Simulation summary

Within DD-RSH-CAM, the W$_{\mathrm{i}}$ defect in orthorhombic HfO$_2$ (No. 29) (remark: a lower state may be missing; spin-orbit coupling matters here, and is left out; less sure for a partly filled d or f shell; this method missed its lab check) is found to have a trap level E$_t$ − E$_v$ (2+/+) of 4.49 eV, a trap depth E$_c$ − E$_t$ (2+/+) of 2.62 eV, a trap level E$_t$ − E$_v$ (+/0) of 5.15 eV and a trap depth E$_c$ − E$_t$ (+/0) of 1.95 eV.